First-principles data

When F2NpO2 (space group R-3m, #166) (+2% [11-20] uniaxial strain) is calculated with MACE-MPA-0+D3(BJ) (machine-learned potential), the frequency of the lowest Γ-point optical mode (negative values denote imaginary frequencies) is 129.0 cm^-1. When CsCuSe2Zn (space group Cmme, #67) is calculated with DFT-PBEsol, the frequency of the lowest Γ-point optical mode (negative values denote imaginary frequencies) is -48.12 cm^-1.